Calculated properties

Task: estimate the r2SCAN with HSE06 band edges result for Si-site P in Ba$_{3}$Si$_{2}$B$_{6}$O$_{16}$ (P-1) (remark: further charges may be stable).
Answer: (1+/1-) thermodynamic transition level above the valence band edge 5.07 eV and (1+/1-) thermodynamic transition level below the conduction band edge 2.30 eV

Task: estimate the r2SCAN+rVV10 with HSE06 band edges result for Sc-site vanadium in BiScTe$_{3}$ (R3m).
Answer: acceptor ionization energy (0/1-) 0.24 eV and (0/1-) thermodynamic transition level below the conduction band edge 1.05 eV

Task: estimate the hybrid DFT (HSE06) result for the H interstitial in Sr$_{4}$Ta$_{2}$O$_{9}$ (P6$_{3}$/m).
Answer: (1+/1-) thermodynamic transition level above the valence band edge 3.92 eV and (1+/1-) thermodynamic transition level below the conduction band edge 1.97 eV

Task: estimate the r2SCAN with HSE06 band edges result for Al-site Si in AlTaO$_{4}$ (Pbcn) (remark: further charges may be stable).
Answer: (1+/0) thermodynamic transition level above the valence band edge 4.47 eV and donor ionization energy (1+/0) 0.49 eV

Q: What does hybrid DFT (HSE06) give for interstitial Te in wurtzite BeTe (P63mc)?
A: The (2+/1+) thermodynamic transition level above the valence band edge is 0.07 eV, the (2+/1+) thermodynamic transition level below the conduction band edge is 2.85 eV, the (1+/0) thermodynamic transition level above the valence band edge is 0.17 eV, the donor ionization energy (1+/0) is 2.75 eV, the (0/2-) thermodynamic transition level above the valence band edge is 2.30 eV and the (0/2-) thermodynamic transition level below the conduction band edge is 0.61 eV.

Q: What does PBE0 give for the C-Hf pair (C$_\text{Al}$–Hf$_\text{Al}$) in α-Al$_{2}$O$_{3}$ (R-3c) (remark: C_Al–Hf_Al(0) has rearranged away from the named sites; C_Al–Hf_Al(-2) has rearranged away from the named sites)?
A: The (0/2-) thermodynamic transition level above the valence band edge is 6.25 eV.

Q: What does hybrid DFT (HSE06) give for a Cu-on-Sr antisite defect in SrCu$_{2}$O$_{2}$ (I4$_{1}$/amd) (remark: further charges may be stable)?
A: The acceptor ionization energy (0/1-) is 0.23 eV, the (0/1-) thermodynamic transition level below the conduction band edge is 2.96 eV, the (1-/3-) thermodynamic transition level above the valence band edge is 3.07 eV and the (1-/3-) thermodynamic transition level below the conduction band edge is 0.12 eV.

Task: estimate the hybrid DFT (HSE06) result for a Cu-site vacancy in AgCuGa$_{2}$Te$_{2}$Se$_{2}$ (C2).
Answer: acceptor ionization energy (0/1-) 0.04 eV and (0/1-) thermodynamic transition level below the conduction band edge 1.15 eV

Q: What does hybrid DFT (HSE06) give for O-site N in Li$_{4}$Ca(BO$_{3}$)$_{2}$ (Pnnm) (site 4g at 0.25 0.86 0)?
A: The (1+/0) thermodynamic transition level above the valence band edge is 0.89 eV, the donor ionization energy (1+/0) is 5.79 eV, the acceptor ionization energy (0/1-) is 3.17 eV and the (0/1-) thermodynamic transition level below the conduction band edge is 3.52 eV.

Q: What does hybrid DFT (HSE06) give for a Cu-on-As antisite defect in KCu$_{4}$AsS$_{4}$ (P2$_{1}$)?
A: The acceptor ionization energy (0/1-) is 0.53 eV, the (0/1-) thermodynamic transition level below the conduction band edge is 1.72 eV, the (1-/2-) thermodynamic transition level above the valence band edge is 1.45 eV, the (1-/2-) thermodynamic transition level below the conduction band edge is 0.80 eV, the (2-/4-) thermodynamic transition level above the valence band edge is 2.11 eV and the (2-/4-) thermodynamic transition level below the conduction band edge is 0.14 eV.

Task: estimate the DFT (r2SCAN) result for the C-S pair (C$_\text{O}$–S$_\text{O}$) in quartz (SiO$_{2}$) (P3$_{2}$21) (remark: C_O–S_O(-1) has rearranged away from the named sites; C_O–S_O(-2) has rearranged away from the named sites).
Answer: (1-/2-) thermodynamic transition level above the valence band edge 4.30 eV

Q: What does r2SCAN with HSE06 band edges give for Mg-site Li in MgZn$_{7}$O$_{8}$ (P3m1) (remark: further charges may be stable)?
A: The acceptor ionization energy (0/1-) is 0.57 eV and the (0/1-) thermodynamic transition level below the conduction band edge is 2.24 eV.